r2SCAN meta-GGA run on β-trisilicon tetranitride, substitutional Ir impurity at the Si site (Ir_Si), ground-state configuration in each charge state (remark: not checked against measurements) finished: relaxation volume (charge 0) = 6.7 Å³
HSE06 hybrid DFT run on α-quartz germanium(IV) oxide, germanium–oxygen divacancy (V_Ge–V_O), ground-state configuration in each charge state (remark: not checked against measurements) finished: relaxation volume (charge +1, Fermi level at the valence band top) = -19.1 Å³, relaxation volume (charge +1, Fermi level at the conduction band bottom) = -10.1 Å³